We ran r2SCAN+rVV10 shifted to the HSE06 gap on triclinic C32H34 (P-1) and found that its onset of direct absorption at 1 per μm is 4.83 eV, its calculated onset above band gap is 0.01 eV, its onset of direct absorption at 10 per μm is 4.83 eV, its direct absorption at 589 nm is 0.00 per μm and its efficiency of an ideal solar cell 0.5 μm thick by direct absorption is 0.0 %.